Calculated properties

r2SCAN meta-GGA gives the In2O5Te (110) surface [P21/c] an E_surf of 0.84 J m⁻².

r2SCAN meta-GGA predicts that Cu3Sr2Ge5 [Ibam] has a modulus of elasticity in shear of 35 GPa and an E-modulus of 90 GPa.

r2SCAN meta-GGA gives OsCa3LiO6 [R-3c] a crystal density of 5.17 g/cm³, a ΔE vs. competing phases of -27 meV per atom and a crystal binding energy relative to isolated atoms of 5.52 eV/atom.

r2SCAN+U gives copper metavanadate [P-1] a calculated E_gap of 1.96 eV.

r2SCAN+rVV10 predicts that Sn2Sc2Sr2O [I4/mmm] has an elongation of the crystal's equilibrium form of 1, a flatness of the Wulff construction of 2.06, an area fraction of the dominant facet family in the Wulff shape of 46 %, a weighted surface energy of the Wulff shape of 0.81 J m⁻², an energy of formation for a particle 5 nanometres in size of -1.393 eV/atom and a Wulff crystal sphericity of 0.84.

r2SCAN+rVV10 gives orthorhombic lead(II) oxide a modulus of elasticity in shear of 15 GPa and an E-modulus of 38 GPa.

HSEsol gives PbAl8Ga7Sb16 [P1] a volume of 29.1 Å^3/atom.

r2SCAN meta-GGA predicts that the Al2Ca5Sb6 (110) surface [Pbam] has an E_surf of 0.63 J m⁻².

r2SCAN meta-GGA predicts that InY3N [Pm-3m] has a calculated E_gap of 0.00 eV.

r2SCAN+rVV10 gives WGd2O6 [P212121] a bulk modulus K of 146 GPa.

r2SCAN meta-GGA gives zinc-blende InP [F-43m] (no spin) a calculated minimum direct band gap of 1.03 eV. In experiments on InP (F-43m), the band gap is 1.35 eV (300 K).

r2SCAN+rVV10 predicts that AgTe2 [Pa-3] has a modulus of elasticity in shear of 17 GPa and an E-modulus of 46 GPa.

r2SCAN+U gives Ba24Mn7GeO40 [I-4m2] a volume of 17.3 Å^3/atom.

HSE06 with spin-orbit coupling gives SnHgCu2TeS3 [Cm] a bandgap calculated using HSE06 with SOC of 0.49 eV, a HSE06 valence-band split-off gap Δso of 0.161 eV, a spin splitting at the top of the valence band with the HSE06 hybrid functional of 18 meV, a linear spin-splitting coefficient at the valence band maximum (HSE06) of 0.94 eV Å, a Rashba contribution to the spin texture at the valence band edge (HSE06) of 71 % and a fraction of the valence-band-edge spin texture along a single axis (HSE06) of 95 %.

r2SCAN meta-GGA predicts that In5Ir2 [C2/c] has a net magnetic moment μ of 0.00 μB/atom.

r2SCAN+D4 predicts that ordered GaSe0.5S0.5 [P-3m1] has an E_exf of 15.1 meV/Å².